Simulation summary

At the r2SCAN+rVV10 with HSE06 band edges level, cubic ZnS(110) on top of cubic Lu₂O₃(110) shows a valence band offset (film relative to the substrate) of 1.90 eV and a conduction band offset (film relative to the substrate) of -0.417 eV. At the r2SCAN+rVV10 with HSE06 band edges level, cubic BaF₂(111) on top of cubic Mg₂Si(111) shows a valence band offset (film relative to the substrate) of -7.10 eV and a conduction band offset (film relative to the substrate) of 1.20 eV.